DFT results

crystal & space group & method & directionally averaged hole effective mass (harmonic mean) [m0] & Voigt–Reuss–Hill shear modulus [GPa] & isotropic Young's modulus in the Voigt–Reuss–Hill (VRH) scheme [GPa] & maximum zone-centre phonon frequency ω$_{max}$ of the modelled cell [cm⁻¹] & energy of mixing ΔE$_{mix}$ (reference states: Zn$_{6}$SSe$_{2}$Te$_{3}$ and Mg$_{6}$SSe$_{2}$Te$_{3}$, both in space group Pm) [meV per atom] & ν$_{H}$ \\
\hline
Mg$_{3}$Zn$_{3}$SSe$_{2}$Te$_{3}$ & Pm, monoclinic & DFT (PBEsol) & 0.354 & 18.29 & 48.81 & 318.9 & 15.58 & 0.334 \\